First-principles data

clean W(100), one impact of a neutral 8 eV He atom, incidence along the surface normal, impact parameters of 1.65 Å and 1.80 Å with respect to two first-layer W atoms, surface temperature 0 K, depth counted downward from the top host atom by r2SCAN molecular dynamics (remark: one trajectory, not a mean) -> kinetic energy of the projectile at t = 22.4 fs 0.36 eV, kinetic energy of the projectile at t = 28.7 fs 3.98 eV, kinetic energy of the projectile at t = 33 fs 5.78 eV, kinetic energy of the projectile at t = 36.7 fs 6.65 eV, kinetic energy of the projectile at t = 43.8 fs 7.19 eV, kinetic energy of the projectile at t = 47.3 fs 7.25 eV
clean Pt(111), one impact of a neutral 4 eV Xe atom, projectile launched 45° from the normal, aimed to miss one top-layer platinum atom by 1.63 Å and another by 1.95 Å, 0 K substrate, depths taken from the highest host atom, negative above it by r2SCAN molecular dynamics (remark: one trajectory, not a mean) -> kinetic energy of the projectile at t = 159.9 fs 2.05 eV, kinetic energy of the projectile at t = 171.9 fs 1.89 eV, kinetic energy of the projectile at t = 243.9 fs 2.43 eV, kinetic energy of the projectile at t = 315.9 fs 2.54 eV, kinetic energy of the projectile at t = 387.9 fs 2.47 eV, kinetic energy of the projectile at t = 459.9 fs 2.42 eV